{"compound": "ordered WSe0.5Te1.5", "space_group": "P2/m", "system": "sheet, 4 layers", "method": "r2SCAN", "orientationally averaged effective hole mass (harmonic average) [mₑ]": 1.444}
{"compound": "Ag2K2Se4Ti", "space_group": "C222", "system": "neutral Se-on-Ag antisite defect (site 2 of 2), 36-atom cell, from the pure elements", "method": "r2SCAN", "formation energy [eV]": 2.0}
{"compound": "SbSe2", "system": "neutral Se vacancy in a sheet, 48-atom cell", "method": "PBEsol", "work function φ [eV]": 5.3}
{"compound": "ZrNiSi", "space_group": "P4/nmm", "system": "(001) surface, 6.3 Å film", "method": "LDA", "work function φ [eV]": 3.3}
{"compound": "Fe5Pt6Ni", "space_group": "Cmmm", "system": "neutral Fe-on-Pt antisite (next to 6 Fe, 2 Ni and 4 Pt), 36-atom cell", "method": "HSE06", "density of electronic states g(E) within roughly 0.4 eV on either side of the Fermi level [states/eV per atom]": 0.301, "DOS spin polarization near EF [%]": -35.65, "total spin moment per cell [μ_B]": 63.33, "max. atomic spin moment ms [μ_B]": 3.664}
{"compound": "RuNi3Cu2", "space_group": "P3m1", "system": "(11-20) surface, 6.3 Å film", "method": "PBEsol", "surface energy γ [J m-2]": 2.4}
{"compound": "CdF6MgRb2", "space_group": "Fm-3m", "system": "Hg incorporated on the Cd sublattice, 1 in 4", "method": "LDA", "remark": "doubtful: it includes the strain energy of another functional's geometry", "ΔE_sub [eV]": 2.5}
{"compound": "LiLa4Ti3O12", "space_group": "P-1", "method": "r²SCAN-L", "density of electronic states g(E) within roughly 0.4 eV on either side of the Fermi level [states/eV per atom]": 0.225, "DOS spin polarization near EF [%]": 48.25, "max. atomic spin moment ms [μ_B]": 0.444}